Simulation summary

* subsurface nitrogen occupying an interstitial position in Rh(111), 1.8 × 10¹⁴ N atoms/cm², most stable position in the 2.15–4.3 Å depth range: rev-vdW-DF2 vibrational frequency of N in the fixed host (lowest of three modes) 479 cm⁻¹, vibrational frequency of N in the fixed host (middle of three modes) 479 cm⁻¹, vibrational frequency of N in the fixed host (highest of three modes) 501 cm⁻¹